Computed values

tetragonal GaRu2P (P4/mmm) | SCAN | formation enthalpy -0.41 eV/atom
KScCdF6 (P312) | PET-MAD-S 1.6 (machine-learned potential) | formation enthalpy -3.42 eV/atom
monoclinic In4NP3 (Cm) | r2SCAN+SOC | formation enthalpy -0.21 eV/atom
cubic TiZrBa2O6 (Fm-3m) | r2SCAN+D3(BJ)-ATM | formation enthalpy -3.55 eV/atom
tetragonal ThCs2Cl5I (I4mm) | r2SCAN | formation enthalpy -2.37 eV/atom
hexagonal PdNbGe (P6_3mc) | PET-MAD-S 1.6 (machine-learned potential) | formation enthalpy -0.39 eV/atom
A15 PtNb3 (Pm-3n) | vdW-DF-cx | formation enthalpy -0.41 eV/atom
cubic Cu4PtHf (F-43m) | SOGGA11 | formation enthalpy -0.36 eV/atom
hexagonal ZnN2 (P6/mmm) | RPA@r2SCAN (remark: doubtful: it includes the strain energy of another functional's geometry) | formation enthalpy 0.34 eV/atom
tetragonal Ni8MoCr (P4/m) | MACE-MPA-0 (machine-learned potential) | formation enthalpy -0.04 eV/atom
orthorhombic Fr2AsP2 (Fmmm) | PBEsol | formation enthalpy -0.40 eV/atom
monoclinic GaIn5As2Sb4 (Cm) | PET-MAD-S 1.6 (machine-learned potential) | formation enthalpy -0.27 eV/atom
tetragonal NiLiPd6Pt4 (I4/mmm) | MACE-MPA-0 (machine-learned potential) | formation enthalpy -0.09 eV/atom
tetragonal In2Rh2LaB (P4/mmm) | LDA (remark: doubtful: it includes the strain energy of another functional's geometry) | formation enthalpy -0.48 eV/atom
NbPtTl (F-43m) | RPA@r2SCAN | formation enthalpy -0.16 eV/atom
Y2TeS (R3m) | PET-MAD-S 1.6 (machine-learned potential) | formation enthalpy -1.93 eV/atom